Computed values

gas-phase dissociative electron attachment e⁻ + Ru(NH2)(hfac)(CO)2 → Ru(NH2)(CO)2 + hfac⁻, hfac: hexafluoroacetylacetonato by B2GP-PLYP-D3(BJ)//ωB97X-D3(BJ) (remark: not checked against measurements) => thermochemical onset at 0 K -0.32 eV
oxidative addition IrCl(CO)2(g) + CH3OH(g) → IrH(CH3O)Cl(CO)2(g) by CCSD(T)//ωB97X-D3(BJ) (remark: the same calculation in ωB97M-V missed its lab check on transition metals' reaction enthalpies) => ΔrH(298 K) -34.1 kJ mol⁻¹
zinc-blende SiGe, H–O defect pair (H_i–O_i), ordered compound, not a random alloy, M_tot(q = 0) = 1 μB, M_tot(q = -1) = 0 μB by DD-r2SCAN (remark: one charge is never the lowest (negative U); such values missed their lab check) => vertical optical emission energy, conduction band to defect, charge 0 before capture 0.18 eV, vertical optical transition energy for hole ionization at q = 0 0.92 eV
zinc-blende aluminium arsenide (F-43m), Si–Te defect pair (Si_Al–Te_As), lowest formation energy configuration for each q by r²SCAN (remark: the pair may not be bound; not checked against measurements) => (+2/0) defect level above the top of the valence band 1.08 eV, pressure dependence of the (+2/0) level above EV, d(ET − EV)/dP -2 meV/GPa, ∂(E_CBM − ε(+2/0))/∂P -17 meV/GPa
Mg-doped rocksalt ZnS with 33.3% of the cation sites substituted, fully relaxed, single Zn32Mg16S48 SQS by r²SCAN (remark: not checked against measurements) => lattice constant a 5.115 Å
bare Cu(111) slab, O atom (bonded to C and Hf, and to Cu of the surface; one of 2 alike) of intact adsorbed Hf(OtBu)4, surface coverage 0.67 nm⁻² by r2SCAN+rVV10 => O-C bond distance 1.45 Å, O-Hf bond distance 2.11 Å, adsorbate–substrate bond distance d(O–Cu) 2.05 Å, height h above the top non-H atom of the adsorbate-free slab 2.3 Å
a-InGaZnO (In:Ga:Zn = 1:3:2), O atom (bonded to 1 In, 1 Ga and 2 Zn at 1.90 to 2.33 Å), pristine, quenched model 6 by LAK on r2SCAN geometries (remark: such values missed their lab check; a learned potential made the glass) => electric quadrupole coupling constant C_Q of the O-17 nucleus 4.36 MHz
C (Fd-3m), Zr on C's site, in its lowest form at each charge by r²SCAN => lowest eigenvalue of the elastic dipole tensor in charge state -1, with the Fermi level at the VBM (positive for lattice expansion) 44.0 eV, intermediate principal component of the defect elastic dipole in charge state -1, Fermi energy at the valence-band maximum, positive for a defect that expands the host 44.0 eV, maximum eigenvalue of the elastic dipole tensor Pij for q = -1 and EF = E_VBM (positive = expansive) 54.3 eV
amorphous GaZnO_x (Ga/Zn = 1/2), Zn atom (bonded to 4 O; 3.00 Å from the defect) at interstitial H (charge -1; as H on metal; nearest metals Zn at 1.6 Å, Zn at 2.0 Å, Zn at 2.7 Å, Zn at 2.9 Å and Zn at 3.0 Å) by r²SCAN (remark: such values missed their lab check; a learned potential made the glass; usually not the lowest form at this charge; includes a lasting rearrangement of the glass) => ⁶⁷Zn quadrupolar coupling constant C_Q 38.7 MHz, electric-field-gradient (EFG) asymmetry η 0.21
SnSSe (S-Sn-Se from the bottom) on SnSe2 bilayer as its top layer slides from the AbC AcB into the AbC BaC stacking, stacking written from the bottom layer up, anion sites capitalized, lattice mismatch fully accommodated by strain by HSE06-D3(BJ) on r2SCAN+rVV10 geometries (remark: not checked against measurements) => change in the electrostatic potential offset (upper vacuum plateau minus lower) -33.7 mV, out-of-plane 2D switchable polarisation (magnitude of ΔPz/2) 0.149 pC/m
germanium (100) surface (2×1) whose dimers each carry one hydrogen atom and one OH group, with all the groups on the same side of the row, surface O atom (bonded to Ge, and to Hf of the adsorbate; 0.1 Å above the adsorbate-free surface's top heavy atom) beside reacted HfCp(NMe2)3 (turned into C11H24HfN3 (with H from the slab, on O)), surface coverage 0.78 nm⁻² by r2SCAN on r2SCAN+rVV10 geometries (remark: other products may be lower) => O Bader charge (ground state) -1.26 e, Q_Bader of O (final state, incl. core-hole charge) -0.77 e
AlN:Ca,Sn (12.5 and 12.5 cat%, respectively), layered hexagonal structure with the layers fixed flat, fully relaxed, single Al36Ca6Sn6N48 SQS by LDA (remark: not checked against measurements) => lattice constant a 3.402 Å, lattice parameter c 4.324 Å